tetragonal FeS [P4_2/mnm] by r2SCAN+rVV10 -> largest atomic magnetic moment 3.06 μB, μ_0M 0.00 T, absolute value of the spin polarization at E_F 0.0 %, FM stabilisation energy against the most favourable competing order -207 meV per magnetic atom; vs experimental value: FeS (hexagonal): ordered moment 4 μB (for Fe, neutron diffraction)
RbHgCl3 [P4/mmm] by r2SCAN+rVV10 -> volume per atom 28 Å3/atom
hexagonal Cs3AuPb5 [P6_3/mmc] by r2SCAN -> net magnetization 0.0 μB/atom
monoclinic Ba2(OH)4·3H2O [Pm] by r2SCAN+rVV10 -> E_f -1.5 eV/atom
hexagonal MnRuAs [P-62m], transition: Curie by r2SCAN -> energy of the spin-disordered state relative to the magnetically ordered state 114 meV per spin, ratio of spin-disordered to spin-ordered local moment magnitude 99 %, P(spin-disordered) − P(spin-ordered) 0.2 GPa
Sr2MgO2Br2 [I4/mmm] by HSE06 -> calculated E_g 5.4 eV
monoclinic LiCoF4 [P2_1] by a study of an altermagnet's splitting in HSE06 (with r2SCAN's k-mesh correction) (remark: from a coarse k-mesh) -> average altermagnetic splitting ⟨ΔE⟩ from HSE06 0.044 eV
tetragonal Ba2LaTi2O7 [I4/mmm] by PBEsol+DMFT at 600 K, paramagnetic -> effective mass enhancement from dynamical mean-field theory 1.5, coefficient of the T-linear electronic heat capacity per formula unit in DMFT 17.4 mJ/(mol K²), max. local √⟨m_z²⟩ (DMFT) 1.25 μB, largest screened local moment along one axis from paramagnetic DMFT 0.2 μB, DMFT gap in the paramagnetic phase 0.0 eV
cubic Na2HgGa [F-43m] by r2SCAN -> E_f -0.2 eV/atom
CoMn2ReO6 [R3] by r2SCAN+U -> theoretical density 6.77 g/cm3, density of states at the Fermi level 0.207 per eV per atom
MnRhSn [P4/nmm] by r2SCAN -> largest atomic magnetic moment 4.06 μB, μ_0M 0.92 T, absolute value of the spin polarization at E_F 8 %, FM stabilisation energy against the most favourable competing order 20 meV per magnetic atom
tetragonal BaCo4Ge4 [I4/m], spin-paired calculation by r2SCAN -> theoretical density 7.63 g/cm3, crystal binding energy relative to isolated atoms 4.18 eV/atom, density of states at the Fermi level 0.612 per eV per atom